HSE06 hybrid DFT predicts that tetragonal SnCl₂F₂ (tin dichloride difluoride) in I4/mmm, tetragonal has a calculated E_gap of 3.75 eV.